compound & space group & theory & remark & formation enthalpy [eV/atom] \\
\hline
AlIn$_{2}$Ga$_{2}$P$_{5}$ & I$\bar{4}$m2 & LDA & - & -0.36 \\
Mn3Ge & Pm-3m & WC & doubtful: it includes the strain energy of another functional's geometry & -0.04 \\